First-principles data

Task: estimate the r²SCAN result for lanthanum molybdenum oxide (LaMoO4) (C2/c).
Answer: E_form -2.88 eV/atom

Q: What does r²SCAN give for the Li-Gd-Sn compound LiGdSn2 (P4/mmm)?
A: The E_form is -0.59 eV/atom.

Task: estimate the r²SCAN result for LuMoC2 (Pnma).
Answer: E_form -0.40 eV/atom

Task: estimate the r²SCAN result for SrSi2O5 (Cmce).
Answer: E_form -3.06 eV/atom

Q: What does r²SCAN give for Ti2GeO6 (P42/mnm)?
A: The E_form is -2.80 eV/atom.

Q: What does r²SCAN give for the Ti-Ni-Cu compound TiNi6Cu (P4/mmm)?
A: The E_form is -0.19 eV/atom.

Task: estimate the r²SCAN result for the Pr-Cu-Al compound Pr2Cu5Al5 (Pmmm).
Answer: E_form -0.46 eV/atom

Q: What does PBEsol give for TiNiSi-type ScRuSi?
A: The E_form is -0.92 eV/atom.

Q: What does r2SCAN+rVV10 give for Ag2GaBSe4 (I-4)?
A: The E_form is -0.32 eV/atom.

Q: What does r2SCAN+rVV10 give for Y2AuSn (Fm-3m)?
A: The E_form is -0.81 eV/atom.

Task: estimate the r2SCAN+U result for black dioptase (CuSiO3).
Answer: E_form -2.16 eV/atom

Q: What does r2SCAN+rVV10 give for silver zinc indium sulfide (AgZn2InS4) (I-4)?
A: The E_form is -0.75 eV/atom.